Simulation summary

With optB88-vdW//rev-vdW-DF2, we obtain for the reaction Mo(CH2CHCHCH2)3(g) + 3/2 (CH3)3CNH2(g) → Mo(s) + 3/2 CH3C(CH2)CH3(g) + 3 CH3CHCH2(g) + 3/2 CH3CN(g) (remark: this method missed its lab check, putting depositions too far uphill) an electronic contribution to the reaction energy of 0.57 eV, a reaction free energy ΔG(T = 200 °C, pi = 1 bar for each gas) of -3.01 eV, a reaction free energy ΔG(T = 300 °C, pi = 1 bar for each gas) of -3.70 eV and a reaction free energy ΔG(T = 400 °C, pi = 1 bar for each gas) of -4.38 eV.
Calculations on the reaction TiBr4(g) + 7/2 [AlCl3]2(g) + 13/2 H2(g) → Al3Ti(s) + 4 AlBrCl2(g) + 13 HCl(g) with RPBE//rev-vdW-DF2 (remark: this method missed its lab check, putting depositions too far uphill) yield an electronic contribution to the reaction energy of 15.05 eV, a reaction free energy ΔG(T = 200 °C, pi = 1 bar for each gas) of 10.38 eV, a reaction free energy ΔG(T = 300 °C, pi = 1 bar for each gas) of 9.44 eV and a reaction free energy ΔG(T = 400 °C, pi = 1 bar for each gas) of 8.52 eV.
With r2SCAN+rVV10//rev-vdW-DF2, we obtain for the reaction Ni(EtCp)2(g) + 2 SiH4(g) → NiSi2(s) + 2 cyclo[C(CCH2)CHCHCHCH](g) + 7 H2(g) (remark: this method missed its lab check, putting depositions too far uphill) an electronic contribution to the reaction energy of 4.77 eV, a reaction free energy ΔG(T = 200 °C, pi = 1 bar for each gas) of 0.30 eV, a reaction free energy ΔG(T = 300 °C, pi = 1 bar for each gas) of -0.44 eV and a reaction free energy ΔG(T = 400 °C, pi = 1 bar for each gas) of -1.21 eV.
Calculations on the reaction RhCl(PF3)2(g) + 1/2 H2O2(g) → Rh(s) + 2 PF3(g) + 1/2 O2(g) + HCl(g) with r2SCAN+rVV10//rev-vdW-DF2 (remark: this method missed its lab check, putting depositions too far uphill) yield an electronic contribution to the reaction energy of 1.03 eV, a reaction free energy ΔG(T = 200 °C, pi = 1 bar for each gas) of -0.52 eV, a reaction free energy ΔG(T = 300 °C, pi = 1 bar for each gas) of -0.79 eV and a reaction free energy ΔG(T = 400 °C, pi = 1 bar for each gas) of -1.06 eV.